r²SCAN predicts that the (101) surface plane of murashkoite (iron monophosphide) (top layer P, then P and 2 Fe) has an outer atoms move out from slab middle (P) of 0.00 Å.

r2SCAN+rVV10 predicts that the (010) surface of Ba2LaInTe5 (space group Cmc21) (ending in Te over Te) has an outer atoms move out from slab middle (Te) of -0.04 Å.